DFT results

* bond scission of adsorbed Ru(CH2CHCHCH2) that gives Ru(CH2CHCHCH)* and H* on ruthenium (10-15): rev-vdW-DF2 (remark: this method puts whole depositions too far uphill) reaction energy (each species adsorbed separately) -0.27 eV